[LDA] Au3 In1 in Pm3̄m, no. 221, neutral Au vacancy, 32-atom supercell: DOS within ~0.4 eV of EF = 0.347 states/eV per atom
[GGA-PBEsol] L10 NiFe in P4/mmm, Nb substituting for Fe, 1 in 16: lattice parameter along the a axis = 2.477 Å, lattice constant c = 3.561 Å, average nearest-neighbor distance at the 12-coordinate dopant site = 2.540 Å, per-atom volume change ΔV/V0 = 1.554 %
[GGA-PBEsol] K2NiF4-type Sr₂RuO₄, Fe replacing Ru, 1 of 5 replaced: spin polarization around the Fermi energy = 8.29 %
[HSE12] (110)-oriented Al1 Ga2 In1 Se6 surface in C2/c, no. 15, 8.4 Å slab (remark: doubtful: it includes the strain energy of another functional's geometry): surface energy σ = 0.24 J m⁻²
[HSE] Cd2 Cs2 K1 Mg2 Rb1 Sb4 in Fmm2, no. 42: mean separation ⟨d⟩ between potassium and its 8 closest neighbors = 3.673 Å
[GGA-PBEsol] Ca1 Cl2, slab model of the (101) surface, ca. 14 Å thick, outermost chlorine exchanged for iodine: mean NN distance = 2.752 Å, thickness t measured between outermost atomic centres = 13.16 Å, distance from a substituent to the closest unsubstituted atom of the slab = 3.015 Å
[r2SCAN+D3(BJ)] Nb2Te3Se3 in Pm: ρ_calc = 6.869 g/cc, mean NN distance = 2.696 Å, lattice parameter along the a axis = 5.639 Å, lattice constant b = 3.589 Å, lattice constant c = 9.658 Å, angle between the a and c axes of the conventional cell = 94.94 degrees
[LDA] Ti2CF2, neutral C vacancy in a sheet, 45-atom cell: DOS within ~0.4 eV of EF = 0.413 states/eV per atom
[r2SCAN+rVV10] (112̄0)-oriented CsNiCl3-type RbCoCl₃ surface, 10.4 Å slab: maximum atom-resolved spin moment = 2.639 μB
[GGA-PBEsol] Cd3 Hg2 S4 Se1 in I4̄m2, no. 119: bulk modulus B = 59 GPa
[GGA-PBEsol] Cr2AlC in R-3m, Ga substituting for Al, 1 in 7 (remark: doubtful: the average over energy may be far from the value at the Fermi level itself, and can even change the other way): spin polarization around the Fermi energy = -11.69 %
[HSE] K2TlBr3 in Immm, (001) surface, 20.9 Å film: mean NN distance = 3.284 Å, slab thickness between the outermost nuclei = 18.97 Å, minimum nearest-neighbour distance = 3.200 Å
[WC] (100)-oriented Ga2 In2 Mg7 surface in C2/m, no. 12, 6.8 Å slab: DOS within ~0.2 eV of EF = 0.455 states/eV per atom
[LDA] (100)-oriented As2 Se1 Si1 Y4 surface in I4̄m2, no. 119, 5.7 Å slab (remark: doubtful: it includes the strain energy of another functional's geometry): surface energy σ = 0.91 J m⁻²
[MACE-MPA-0 (machine-learned potential)] Al3 As2 In1 Sb2 in P3m1, no. 156: mean atomic volume = 27.8 Å³ per atom
[GAM] (112̄0)-oriented Cd2 S3 Te1 Zn2 surface in R3m, no. 160, 8.1 Å slab: E_vac − E_CBM = 3.78 eV
[PET-MAD-S 1.6 (machine-learned potential)] Pb4SSe3 in C2/m (remark: without LO-TO splitting): top zone-centre optical mode = 177 1/cm
[Stillinger-Weber (force field)] Cd1 Se2 Zn1 in R3m, no. 160: mean atomic volume = 25.1 Å³ per atom
[MACE-MPA-0 (machine-learned potential)] As5 In6 P1 in R3, no. 146, neutral As vacancy (site 1 of 3), 24-atom supercell, referenced to the pure elements: E_f = 2.12 eV
[HSE03] Co2 Ga5 La1 in Immm, no. 71: DOS within ~0.2 eV of EF = 0.419 states/eV per atom
[r2SCAN+rVV10] Mo2 S8 Sn1 V1 in P3m1, no. 156, neutral Mo vacancy (site 2 of 2), 36-atom supercell, referenced to the pure elements: E_f = 6.02 eV
[r2SCAN+SOC] (001)-oriented Mo2 Ta5 surface in C2/m, no. 12, 7.2 Å slab: computed electronic band gap = 0.00 eV
[GGA-PBEsol] (112̄0)-oriented Cr2 Mo1 N4 W1 surface in P6̄m2, no. 187, 7.0 Å slab (remark: doubtful): surface energy σ = 2.62 J m⁻²
[r²SCAN] RhSbS in P213, (001) surface, 12.0 Å film: surface energy σ = 1.06 J m⁻²
[r2SCANh] perovskite RbUO₃, K replacing Rb, 1 of 7 replaced (remark: doubtful): computed largest energy gap near the Fermi level = 2.606 eV
[HSE12s] (112̄0)-oriented Hf2 Ni1 Pt1 Si2 surface in R3m, no. 160, 4.2 Å slab: computed direct band gap = 0.388 eV
[r²SCAN] (001)-oriented S1 Te1 W1 surface in F4̄3m, no. 216, 10.2 Å slab: mean NN distance = 2.494 Å, slab thickness between the outermost nuclei = 8.833 Å, minimum nearest-neighbour distance = 2.296 Å
[HSE] (110)-oriented Ge1 Te2 surface in I4̄2d, no. 122, 12.3 Å slab (remark: doubtful): E_vac − EF = 4.96 eV
[r²SCAN] (101̄0)-oriented Au1 Zn5 surface in P6̄2m, no. 189, 4.1 Å slab: DOS within ~0.2 eV of EF = 0.359 states/eV per atom
[HISS] (100)-oriented Ge1 Ni5 surface in C2/m, no. 12, 11.0 Å slab (remark: doubtful: the run may have ended in a false, metastable or unconverged electronic or spin state): net magnetic moment μ = 0.60 μB/atom
[PBEsol+DMFT] As1 Mn1 O6 Sr1 in P312, no. 149, neutral O self-interstitial, 27-atom supercell: largest local d moment surviving at long times in the paramagnet = 2.882 μB, largest equal-time local magnetic moment of any d shell = 3.118 μB
[r2SCAN+D3(BJ)] Pt5 Se8 Te2 in P3̄m1, no. 164, neutral Se antisite on the Pt site (site 2 of 3), 45-atom supercell: mean outward NN displacement Δr around the defect = 0.142 Å, maximum displacement of a host atom from its unrelaxed position = 0.146 Å